DFT results

| Crystal | Method | Migration energy E_m [eV] | Optical ionisation energy [eV] | Energy retained after loss of the hole [eV] |
|---|---|---|---|---|
| h⁺ in MgO at +1% and +1% strain | HSE with exact exchange tuned to Koopmans' condition for each design | 0.0985 | 1.78 | 0.000 |